First-principles data

According to r2SCAN+rVV10, a regular Si-N bond near the interface of nitrided SiO2 on 4H-SiC(11-20) (0.8 Å into the 4H-SiC from interface 1, total charge 0, reaction: among the atoms of Si-N + HF, a step that breaks F-H and forms Si-F and N-H) (remark: one path at one site in one model; a more direct path may be much lower; not checked against measurements) has an E$_a$,fwd of 1.54 eV and a reverse barrier of 1.09 eV.
At the r²SCAN level, the recoil ejection of Br from the surface of Si(100)-(2×1):H surface (one H per dimer atom) after substitution of Br for H at 3.4 sites/nm² (outermost Br atom with 1 Br-Si bond to the surface, recoil along the outward surface normal, 1.18 nm² cell, 0 K) shows a pre-kick Br-Si surface-attachment bond length of 2.24 angstrom and a Bader charge on the kicked Br atom before the kick of -0.67 e.
At the HSE06-D3//r2SCAN+rVV10 level, HfCl$_4$ on AlN(10$\bar{1}$0) where each outermost Al holds one OH and each outermost N holds one H (not dissociated, surface concentration 1.08E14 cm-2) (remark: not checked against measurements; the surface is metastable, as it has a lower form) shows an adsorption energy E$_{ads}$ (negative = exothermic) of -2.59 eV.
According to RPBE//r2SCAN+rVV10, the reaction 1/2 H2(g) → H(surface) on bare 2×1-reconstructed diamond(100), dimers symmetric, following hydrogen adsorption to 19.8 × 10¹⁴ cm⁻² (1.01 nm² surface cell) (remark: r2SCAN+rVV10 missed its lab check on metals; a rebuilt layer, which a real surface needn't reach; r2SCAN+rVV10's magnetism here may be an artefact) has a coverage-averaged reaction energy, 0 → this coverage of -1.35 eV and a ΔE$_r$ averaged over the coverage interval starting at 15.8 nm⁻² and ending at this coverage of 0.38 eV.
According to r²SCAN, the ($\mathrm{H_{i}}$–$\mathrm{F_{i}}$) defect complex in IGZO (P2/m, #10) (Ga and Zn ordered in rows, charge 0, C1 symmetry, local vibrational mode: the highest of 6, mainly a stretch of O-H) has a mode kinetic energy fraction on the defect H of 0.94 and a mode kinetic energy fraction on O at 0.97 Å from the defect's H of 0.06.
At the ωB97M-V//ωB97X-D3(BJ) level, gaseous Mg(OiPr) (name: isopropoxomagnesium) (remark: not checked against measurements) shows an adiabatic IE with rearrangement upon ionization of 7.02 eV.
At the B2GP-PLYP-D3(BJ)//ωB97X-D3(BJ) level, the gas-phase dissociative ionization e⁻ + CH2FCH2 → CH2F⁺ + CH2 + 2 e⁻ (parent molecule: 2-fluoroethyl radical) (remark: not checked against measurements) shows a 0 K thermochemical threshold energy of 13.24 eV.
According to rev-vdW-DF2, BH adsorbed on Rh(111) (surface cell area 1.01 nm²) has an average formation energy per adsorbate at a coverage of 15.9 nm⁻², relative to gas-phase BH$_3$ and H$_2$ of -1.90 eV, an average formation energy per adsorbate at a coverage of 17.9 nm⁻², relative to gas-phase BH$_3$ and H$_2$ of -1.71 eV, an average formation energy per adsorbate at a coverage of 19.9 nm⁻², relative to gas-phase BH$_3$ and H$_2$ of -1.57 eV and an average formation energy per adsorbate at a coverage of 23.8 nm⁻², relative to gas-phase BH$_3$ and H$_2$ of -1.27 eV.
At the r2SCAN on r2SCAN+rVV10 geometries level, the reaction Si-O + NH3 → Si-NH2 + H-O of one molecule with one Si-O bond in amorphous organosilicate dielectric (SiCOH) containing one -CH3 group per silicon atom (simulated as Si$_{22}$C$_{22}$O$_{33}$H$_{66}$) (lowest obtained in a survey of bonds of the same type) (remark: the same calculation in r2SCAN+rVV10 missed its lab check on reaction energies; the glass is a bond-switching model) shows an energy change on reaction, starting from the free gas and the gas-free glass (negative when favoured) of 0.06 eV.
At the PBEsol ΔSCF on HSE06 geometries level, a Hf atom (bonded to 7 O at 2.00 to 2.56 Å; 2.0 Å into the amorphous Hf0.5Zr0.5O2 from the SiO2/Hf0.5Zr0.5O2 interface nearest the channel's lower face) in a stack of Hf$_{0.5}$Zr$_{0.5}$O$_2$ on SiO$_2$/Si(001) (remark: atoms' shifts narrowly missed their lab check; one small model of the interface; a final state kept from drawing electrons into an empty level; the frozen core made Hf's shifts 21% too large in test molecules) shows a hafnium 4f binding energy minus its average over the interior of the amorphous Hf$_{0.5}$Zr$_{0.5}$O$_2$ layer of -0.07 eV, an initial-state Hf 4f core-level shift with respect to the average line position inside the a-Hf$_{0.5}$Zr$_{0.5}$O$_2$ of -0.14 eV and a total minus initial-state Hf 4f core-level shift (both relative to the mean line inside the amorphous Hf$_{0.5}$Zr$_{0.5}$O$_2$) of 0.07 eV.
According to ωB97X-D3(BJ), gaseous SiCpF (name: (cyclopentadienyl)fluorosilicon) has a net Hirshfeld charge on the Si atom of 0.29 e, a Hirshfeld charge on the Cp ligand of -0.06 e and a net Hirshfeld charge on the F atom of -0.23 e.
At the optB86b-vdW on r2SCAN geometries level, Ag diffusion via vacancies in hafnium nitride (Fm$\bar{3}$m, #225) (at a Hf lattice site with a paired Hf vacancy, rich limits bounded by the pure elements or by spontaneously forming vacancies, no competing compounds included) (remark: the same calculation in r2SCAN missed its lab check; diffusion in real samples may be far faster) shows an activation energy of diffusion with equilibrium vacancies, Hf-rich of 5.27 eV and an activation energy of diffusion with equilibrium vacancies, N-rich of 3.61 eV.
According to HSE06, a near-interface Si dangling-bond defect (two Ge neighbors, one O neighbor) in HfO$_2$/SiO$_2$/strained Si$_{0.75}$Ge$_{0.25}$(001) (lattice-matched in plane to Si) (0.4 Å into the Si0.75Ge0.25 from interface 4, the lower (001) face of Si0.75Ge0.25 against SiO2, total charge 0, reaction: Si-F + H2O → Si-OH + HF) (remark: one path at one site in one model; not checked against measurements) has a transition-state energy relative to the isolated neutral passivated site and gas-phase H$_2$O of 1.18 eV and a relative energy of the final state (zero = neutral passivated site alone + H$_2$O gas) of 0.76 eV.
At the PBEsol level, the point defect $\mathrm{Al_{Co}}$ in fluorite-type cobalt disilicide (remark: not checked against measurements) shows a defect relaxation volume of 10.6 Å³, a dE_f/dε for biaxial strain in the (001) plane, tension positive of -101 meV/% and a strain coefficient of the formation energy for uniaxial stress along [100], tension positive of -31 meV/%.
According to r2SCAN+rVV10, HfCl4 adsorbed on a full inhibitor layer of (dimethylamino)trimethylsilane (bound by SiMe3(NMe2) → SiC5H14N* + ½ H2; 1.9 per nm²) on bare ruthenium(0001) (1.57 nm² supercell) (remark: not checked against measurements; it binds more strongly between the inhibitors) has a molecular adsorption energy (negative if bound) of -0.44 eV.
At the PBEsol level, polar orthorhombic (Pca21) Hf0.5Zr0.5O2 with Al on 6.25% of the cation sites, Ge on 3.12% of the cation sites and compensating vacancies on 1.56% of the O sites (stress-free, one quasi-random Zr15Hf14Al2GeO63 cell, single domain, axis 1 the long one and 3 along the polarization as counted from fluorite) (remark: not checked against measurements) shows a piezoelectric stress constant e33 of -1.49 C/m2, a piezoelectric stress constant e31 of -1.96 C/m2, a piezoelectric stress constant e32 of -1.73 C/m2, a piezoelectric stress constant e15 of -0.35 C/m2 and a piezoelectric stress constant e24 of 0.96 C/m2.
At the transition-state theory on rev-vdW-DF2//r2SCAN+rVV10 level, the reaction [CHO2]* + Mo(CO)6 → [CHO2]Mo(CO)5* + CO at a full inhibitor layer of HCOOH (bound by HCOOH + OH* → CHO2* + H2O; 4.1 per nm²), less one molecule per cell, on non-crystalline SiO$_2$ with 4.1 surface OH groups per square nanometer (cell footprint 1.45 nm², gas pressure set to 10 Pa) (remark: not checked against measurements; from a constrained structure, not a true saddle; one patch of a glass that a learned potential made; the slab has a lower form; with estimated vibrations) shows an Arrhenius activation energy of the reaction from the adsorbed state at 250 °C of 1.41 eV, a log10 of the rate constant from the adsorbed state in s⁻¹ at 250 °C of -0.7, a lg(k$_{rev}$/s⁻¹), T = 250 °C of 7.2 and a log10 of the reaction probability at 250 °C of -12.5.
According to ωB97M-V//ωB97X-D3(BJ), the gas-phase dissociative ionization e⁻ + GaMe2(GeH3) → GaMe2⁺ + GeH3 + 2 e⁻ (remark: not checked against measurements) has a 0 K thermochemical threshold energy of 8.73 eV.
At the r²SCAN level, a Zn atom (bonded to 4 O; 3.82 Å from the defect) at an O vacancy (charge 0; the missing O was bonded to 2 In, 1 Ga and 1 Zn; nearest metals In at 1.5 Å, In at 1.7 Å, Ga at 2.3 Å, Zn at 2.9 Å and Ga at 3.4 Å) in amorphous In-Ga-Zn-O (In:Ga:Zn = 3:1:2) (remark: not checked against measurements; a learned potential made the glass; includes a lasting rearrangement of the glass; with the core hole its sign may differ) shows a Zn 1s XPS binding energy shift (initial-state approximation) referenced to the mean of all Zn sites in the defect-free film of 0.02 eV and a Zn 1s binding energy shift without final-state effects, relative to the same atom in the absence of the defect of 0.50 eV.
At the LC-ωPBE-D3(BJ)/SMD//B3LYP-D4 level, the aqueous cleavage of the Si-F bond of Si(SiH3)3-F (a cluster model of silicon after a halogen's etch) by OH⁻ (2 further explicit waters, etchant at 1 mol/L, associative path) (remark: this method missed its lab check; the change with temperature is unreliable; rough, as its top isn't a saddle) shows a decadic logarithm of the Eyring–Polanyi rate per bond in s⁻¹ at 80 °C with etchant at 1 mol dm⁻³ of 6.2.
According to a collision-limit estimate on ωB97M(2)//PBE0-D3(BJ), the gas-phase reaction SiH3(CF3) → SiH3 + CF3 (remark: not checked against measurements) has an upper-bound log10 k(p→∞) at 200 °C, with k in s⁻¹ of -21.1, an upper-bound log10 k(p→∞) at 300 °C, with k in s⁻¹ of -14.2 and an upper-bound log10 k(p→∞) at 400 °C, with k in s⁻¹ of -9.4.
At the r2SCAN on HSE06 geometries level, interstitial Co in 4H-SiC (P63mc) (4H polytype, charge 0, spin 1/2, about Cs symmetry, nucleus: C with 4 Si at 1.82 to 1.99 Å and 1 Co at 1.98 Å, 1.98 Å from the atom with the most spin, mean of 2 alike) (remark: this charge is never the stable one; in a test radical the isotropic part was over 25% off the all-electron value) shows an isotropic HFCC for ¹³C of 9.61 MHz and a dipolar ¹³C hyperfine coupling constant T (A∥ = a$_{iso}$ + 2T) of 6.97 MHz.
At the r²SCAN level, an O atom (bonded to 1 In, 1 Ga and 1 Zn; 3.44 Å from the defect) at interstitial H (charge -1; as H on metal; nearest metals Zn at 1.7 Å, Zn at 1.8 Å, Zn at 1.9 Å, In at 3.3 Å and In at 3.3 Å) in amorphous In-Ga-Zn-O (In:Ga:Zn = 5:1:3) (remark: such values missed their lab check; a learned potential made the glass; usually not the lowest form at this charge) shows a ¹⁷O QCC (C_Q) of 4.73 MHz and a quadrupole asymmetry parameter η of 0.34.
At the PBEsol level, Mg/Sn co-substituted wurtzite AlN with cation-site fractions of 25% Mg and 25% Sn (no applied stress, one SQS realization with cell contents Al$_{24}$Mg$_{12}$Sn$_{12}$N$_{48}$, uniformly poled (one domain)) (remark: not checked against measurements) shows a piezoelectric stress constant e33 of 1.60 C/m2, a piezoelectric stress constant e31 of -0.64 C/m2, a piezoelectric stress constant e15 of -0.41 C/m2 and an e$_{31}$,f of -1.21 C/m2.
According to scalar-relativistic r2SCAN, the Li–Fe pair (neutral atoms, isolated) (lowest-energy electronic state found) has a HOMO level at 0.7 Å separation of -3.42 eV, a HOMO level at 0.8 Å separation of -3.38 eV, a HOMO level at 0.9 Å separation of -3.38 eV, a HOMO level at 1 Å separation of -3.33 eV, a HOMO level at 1.1 Å separation of -4.47 eV and a HOMO level at 1.2 Å separation of -4.73 eV.
According to r2SCAN-D4//ωB97X-D3(BJ), the gas-phase dissociative ionization e⁻ + AlMe2 → AlMe⁺ + CH3 + 2 e⁻ (remark: not checked against measurements) has a 0 K thermochemical threshold energy of 9.56 eV.
According to r2SCAN+rVV10//rev-vdW-DF2, the CHNH$_2$* fragmentation step giving NH$_2$* + CH* on an Cu(111) slab (remark: not checked against measurements) has an energy change of the surface reaction, each species adsorbed on its own of 0.22 eV.
According to r2SCAN+rVV10, one NH3 molecule in SiO$_2$ glass with six Si atoms per OH group (represented by Si$_{36}$O$_{75}$H$_6$) (one amorphous cell, at its Si9O9 ring bottleneck, nearest atom 1.73 Å from the center in the gas-free matrix, minimum penetrant–matrix distance H–O 1.88 Å) (remark: not checked against measurements; the glass is a bond-switching model) has a bottleneck energy of the easiest permeation path through the glass, relative to the permeant in vacuum of 0.23 eV, a diffusion energy barrier ΔE$_{diff}$ (top of the easiest pathway through the glass, with the lowest-energy site as zero) of 1.02 eV and a zero-point energy correction to the permeation barrier of 0.17 eV.
According to r2SCAN+rVV10, a full inhibitor layer of 1,2,4-triazole (bound by triazole + OH* → C2H2N3* + H2O) on non-crystalline HfO$_2$ with 6.7 surface OH groups per square nanometer (lateral cell area 1.19 nm², 4.2 molecules per square nanometre) (remark: this method missed its lab check on layers' densities and losses; one patch of a glass that a learned potential made) has a mean ΔE$_r$ per molecule of -0.35 eV and a reaction energy of putting back the most weakly held molecule of -0.12 eV.
At the PBE0-D3(BJ)/SMD//B3LYP-D4 level, the aqueous cleavage of the Si-H bond of Si(OH)3-H by F⁻ (3 further explicit waters, etchant at 1 mol/L, associative path) (remark: this method missed its lab check; the change with temperature is unreliable) shows a decadic logarithm of the Eyring–Polanyi rate per bond in s⁻¹ at 80 °C with etchant at 1 mol dm⁻³ of 1.4.
According to HSE06, the Sn-vacancy defect in suspended monolayer SnSe with the puckered, black-phosphorus-like structure (remark: depends on the cell's size; one charge is never the lowest in HSE06 (negative U); such values missed their lab check) has a (+/0) level relative to the valence band maximum of -0.32 eV, a (+/0) level's depth below the conduction band minimum of 1.92 eV, a (+1/0) charge transition level relative to the vacuum level of -5.09 eV, a (0/-) level relative to the valence band maximum of 0.69 eV, a (0/-) level's depth below the conduction band minimum of 0.91 eV and a (0/-1) charge transition level relative to the vacuum level of -4.09 eV.
According to RPBE ΔSCF on r2SCAN+rVV10 geometries, a surface Mo atom (bonded to 10 Mo, and to O of the adsorbate; 0.1 Å above the adsorbate-free surface's top heavy atom; one of 2 alike) beside intact adsorbed CoCp(CO)2 on clean (110) surface of molybdenum (adsorbate coverage of 0.89 per nm²) (remark: its lab check passed, but had no case like this) has a Mo 3d5/2 core-level binding energy relative to E$_F$ (calibrated against one experimental peak) of 227.84 eV and a Mo 3d5/2 binding energy shift relative to the substrate peak of -0.06 eV.